TaV$_5$C$_6$ [C2/m] / r2SCAN meta-GGA / lattice parameter a 5.158 Å / cell parameter along the b axis 8.936 Å / cell parameter along the c axis 5.151 Å / density ρ 7.532 g/cm^3 / mean nearest-neighbour distance 2.066 Å / interaxial angle β in the conventional cell 109.5 deg
Ru3GaAl2 [Cmmm], (010) surface, 19.0 Å film / HSE06 hybrid DFT / DOS within ~0.2 eV of E$_F$ 0.639 states/eV per atom
In$_4$GaAs$_4$Sb [I$\bar{4}$m2] / DFT (PBEsol) (remark: without LO-TO splitting) / highest phonon wavenumber at q = 0 (without LO–TO splitting) 232 cm-1
tetragonal Pt$_3$Al [P4/mbm], aluminum-site sodium (Na$_\text{Al}$), 1 in 8 / DFT (PBEsol) / DOS within ~0.4 eV of E$_F$ 0.613 states/eV per atom